With r2SCAN+rVV10, we obtain for (001)-oriented polar orthorhombic Hf₀.₅Zr₀.₅O₂ (space group Pca2_1) between short-circuited (110)-oriented tungsten electrodes (film of 8 cation layers, cation-ordered alloy, lattice-matched bcc W, sharp interfaces and a single domain, cubic fluorite as the P = 0 reference, upward polarization, one extra H atom between bottom-counted cation planes 5 and 6, areal density (1/79) Å⁻², no net charge in the cell, plane numbering starting at the interface P points away from) (remark: not checked against measurements) an out-of-plane polar cation–anion displacement δ_z in cation plane 2 of 0.27 angstrom, an out-of-plane polar cation–anion displacement δ_z in cation plane 3 of 0.28 angstrom, an out-of-plane polar cation–anion displacement δ_z in cation plane 4 of 0.28 angstrom, an out-of-plane polar cation–anion displacement δ_z in cation plane 5 of 0.30 angstrom, an out-of-plane polar cation–anion displacement δ_z in cation plane 6 of 0.37 angstrom and an out-of-plane polar cation–anion displacement δ_z in cation plane 7 of 0.36 angstrom.